DFT results

r²SCAN run on LaIr2P2 (#129) finished: 5d-projected local density of states at the Fermi level per eV per lanthanum atom = 0.45, 4f-projected local density of states at the Fermi level per eV per lanthanum atom = 0.096, 5d-projected local density of states at the Fermi level per eV per iridium atom = 0.31, 3p-projected local density of states at the Fermi level per eV per phosphorus atom = 0.22
r2SCAN+U run on Ti3NbO8 (#36) finished: electron effective mass = 5.30 mₑ